In3Zn3Pt2PdZr3 (Imm2, No. 44), at 20 GPa by DFT-LDA => density of states within about 0.4 eV of the Fermi energy 0.347 states/eV per atom